r2SCAN predicts that Ir₂ThSi₂ in #129 has a shear modulus of 92 GPa and a Young's modulus of 240 GPa. HSE06 gives Ni₂Na₂B₁₂O₂₁ in #15 a theoretical band gap of 5.47 eV.